DFT results

- ordered Hf$_{0.5}$Zr$_{0.5}$O$_{2}$ in Pc, lanthanum–tungsten defect pair (La$_{Hf}$–W$_{Hf}$), polar orthorhombic phase, Hf and Zr in alternate (001) planes, charge -1, spin 1, about C1 symmetry, nucleus: Zr with 7 O at 2.03 to 2.26 Å, 3.45 Å from the atom with the most spin: r2SCAN on HSE06 geometries (remark: hardly checked against measurements for such a metal; the isotropic part is numerically unsure by about 3 MHz; the isotropic part lacks core polarization; in a test radical the isotropic part was over 25% off the all-electron value) a$_{iso}$(⁹¹Zr) -5.36 MHz
- baddeleyite (zirconia), nitrogen–niobium defect pair (N$_{O}$–Nb$_{Zr}$), charge +1, spin 1/2, on the O site with 3 Zr at a mean 2.09 Å, about C1 symmetry, nucleus: Zr with 6 O at 2.03 to 2.27 Å and 1 N at 2.25 Å, 2.25 Å from the atom with the most spin: PBEsol on HSE06 geometries (remark: hardly checked against measurements for such a metal; this charge is never the stable one; the isotropic part is numerically unsure by about 3 MHz; the isotropic part lacks core polarization) a$_{iso}$(⁹¹Zr) 6.73 MHz